Calculated properties

[HSE06 hybrid DFT] zincblende BN, Ru_{B}: shortest Ru–N separation, defect charge -2 = 1.91 Å, magnitude of the Ru displacement from its lattice site for defect charge -2 = 0.01 Å
[r2SCAN meta-GGA] GaN, Ru_{Ga}: shortest Ru–N separation, defect charge +3 = 1.88 Å, magnitude of the Ru displacement from its lattice site for defect charge +3 = 0.05 Å, shortest Ru–N separation, defect charge +2 = 1.90 Å, magnitude of the Ru displacement from its lattice site for defect charge +2 = 0.08 Å, shortest Ru–N separation, defect charge +1 = 1.95 Å, magnitude of the Ru displacement from its lattice site for defect charge +1 = 0.08 Å
[r2SCAN meta-GGA] Al₇BN₈ (space group Cm, #8), Ru_{B}, chemically ordered alloy: shortest Ru–N separation, defect charge +3 = 1.88 Å, magnitude of the Ru displacement from its lattice site for defect charge +3 = 0.18 Å, shortest Ru–N separation, defect charge +2 = 1.88 Å, magnitude of the Ru displacement from its lattice site for defect charge +2 = 0.23 Å, shortest Ru–N separation, defect charge +1 = 1.96 Å, magnitude of the Ru displacement from its lattice site for defect charge +1 = 0.27 Å